| compound | symmetry | functional | result |
|---|---|---|---|
| Be₂BaCs₂F₈ | R-3m | DFT-r2SCAN | hole mass (in the ab plane) 43 m_e |
| Mg₃PtO₈B₂ | C2/m | DFT-r2SCAN | mean Bader charge (Mg) 1.77 e; mean Bader charge (Pt) 1.58 e; mean Bader charge (B) 2.41 e; mean Bader charge (O) -1.46 e |